| Formula | Symmetry | System | Functional | Remark | IP [eV] |
|---|---|---|---|---|---|
| Ge4SeTe3 | P2/c | (110) surface, 10.4 Å film | DFT-HSE06 | doubtful: the cells may differ in a second way, such as a distortion that only some of them made, so their differences needn't come from the stated change | 4.73 |
| Mg2Zn3Se5 | I-4m2, no. 119 | (100) surface, t_film = 6.1 Å | WC | - | 5.58 |
| HgZnO2 | I-42d, no. 122 | (110) surface, t_film = 8.8 Å | DFT (LDA) | - | 6.42 |
| Y2CS | P6_3/mmc, no. 194 | (11-20) surface, t_film = 5.5 Å | DFT-PBEsol | - | 3.22 |